{"compound": "ordered Mg0.5Cd0.25Zn0.25Te", "space_group": "I-42m, No. 121", "system": "V_Zn⁰ defect, 32-atom simulation cell", "method": "PBEsol+D3(BJ)", "remark": "doubtful", "net spin magnetization integrated over the cell [Bohr magnetons]": 0.262, "largest on-site spin moment [Bohr magnetons]": 0.070}
{"compound": "In5CuY", "space_group": "P4/mmm, No. 123", "method": "N12", "near-Fermi-level density of states (DOS, window half-width ≈ 0.4 eV) [states/eV per atom]": 0.437}
{"compound": "gahnite (Al2ZnO4)", "system": "Pd_Al defect, site fraction 1/8", "method": "HSE06", "calculated maximum bandgap in the neighbourhood of the Fermi energy [eV]": 1.882, "calculated energy gap between occupied and unoccupied states [eV]": 1.882, "net spin magnetization integrated over the cell [Bohr magnetons]": 1, "largest on-site spin moment [Bohr magnetons]": 0.591}
{"compound": "In4AlAs3Sb2", "space_group": "R3m", "system": "(11-20) surface, 4.4 Å film", "method": "r2SCAN", "surface energy γ [J m⁻²]": 0.4}
{"compound": "AlCo2Si2", "space_group": "P-3m1, No. 164", "method": "SCAN+rVV10", "near-Fermi-level density of states (DOS, window half-width ≈ 0.4 eV) [states/eV per atom]": 0.318}
{"compound": "Mo5S3Se7", "space_group": "Cm", "method": "r²SCAN+D3(BJ)", "V/N [A^3/atom]": 20}
{"compound": "PbPo(001)", "space_group": "Fm-3m, No. 225", "system": "thickness t = 16.4 Å", "method": "HSE06", "valence band maximum below the vacuum level [eV]": 4.7}
{"compound": "rhombohedral GaLaO3", "space_group": "R-3c, No. 167", "system": "Sb_Ga defect, site fraction 1/6", "method": "vdW-DF3-opt2", "remark": "doubtful: it includes the strain energy of another functional's geometry", "substitution energy [eV]": 3.8}